Formula & System & Theory & Remark & Result \\
\hline
C substituting for S in an isolated 2H-WS$_2$ monolayer biaxially compressed by 2% & - & HSE06 hybrid DFT & such sites, shapes and spins missed their lab check & total magnetic moment (spin only) in charge state 0 0.0 μB; separation between the C atom and its closest neighbour, W, for q = 0 2.00 Å; q$_{Bader}$(C), charge state 0 -1.00 e; total magnetic moment (spin only) in charge state -1 1 μB; separation between the C atom and its closest neighbour, W, for q = -1 2.04 Å; q$_{Bader}$(C), charge state -1 -1.05 e \\
Si on Hf's site near the interface of monoclinic HfO2(001) on amorphous SiO2 & distance from interface 1 into m-HfO$_2$: 1.3 Å, site bonded to 7 oxygen atoms & HSE06 hybrid DFT & one site in one model & total spin magnetisation in charge state 0 0.00 μB; shortest interatomic distance from the Si atom to a bonded neighbour, O, charge state 0 1.661 Å; net atomic charge on the Si atom from IAO population analysis, charge state 0 1.69 e \\
As vacancy with added N near the Al$_2$O$_3$/Ga-terminated GaAs(001) interface & 1.7 Å into the GaAs from interface 1, its upper cation-terminated (001) face against Al$_2$O$_3$ & HSE06 hybrid DFT & one site in one model & total spin magnetisation in charge state -1 1 μB; shortest interatomic distance from the N atom to a bonded neighbour, Ga, charge state -1 1.925 Å; net atomic charge on the N atom from IAO population analysis, charge state -1 -0.85 e; max. Hirshfeld spin per atom (Ga, q = -1) 0.47 μB \\
Sn substituting for Ga, with H added, near the a-HfO$_2$/a-InGaZnO$_4$ interface & z = 1.2 Å into amorphous InGaZnO$_4$, with z = 0 at interface 1 & HSE06 hybrid DFT & one site in one model & total spin magnetisation in charge state 0 0.00 μB \\
an O vacancy with added Cl near the interface of SiO2 on the polar faces of GaN & 0.7 Å into the amorphous SiO2 from interface 1, the Ga face, (0001), of GaN against SiO2 & HSE06 hybrid DFT & one site in one model & total spin magnetisation in charge state -1 0.00 μB; shortest interatomic distance from the Cl atom to a bonded neighbour, Si, charge state -1 2.189 Å; net atomic charge on the Cl atom from IAO population analysis, charge state -1 -0.10 e \\
Ag interstitial near the amorphous HfO$_2$/amorphous InGaZn$_4$O$_7$ interface & interface 2, 3.7 Å into a-InGaZn$_4$O$_7$, charge +5: bonded to 4 O, charge +1: bonded to 3 O + 3 Zn & HSE06 hybrid DFT & one site in one model; the defect moves or rebonds away from this site; its depth differs with its charge & total spin magnetisation in charge state +3 0.00 μB; shortest interatomic distance from the Ag atom to a bonded neighbour, O, charge state +3 2.283 Å; net atomic charge on the Ag atom from IAO population analysis, charge state +3 0.68 e \\
one Br atom on a free-standing graphene sheet with a 21.8° pentagon–heptagon tilt boundary & position: landing site & RPBE-D3(0) on r²SCAN+rVV10 geometries & the spin state depends on the k-mesh & total magnetization 0.93 μB \\
interstitial H atom near the interface of Al$_{0.25}$Ga$_{0.75}$As strained in-plane to GaAs(001) & 7.0 Å into GaAs from interface 2, bonded to 1 As + 1 Ga at charge +1 and to 1 Ga at charge -1 & HSE06 hybrid DFT & one site in one model; its depth differs with its charge & total spin magnetisation in charge state -1 0.00 μB; shortest interatomic distance from the H atom to a bonded neighbour, Ga, charge state -1 1.668 Å; net atomic charge on the H atom from IAO population analysis, charge state -1 -0.19 e \\